Simulation summary

[r2SCAN+rVV10] Sc26CdN27 [Fm-3m]: N(E) within ~0.4 eV of EF = 0.133 states/eV per atom
[HSEsol] Nb2TiSnS4Se4 [C2/m, #12]: N(E) within ~0.4 eV of EF = 0.294 states/eV per atom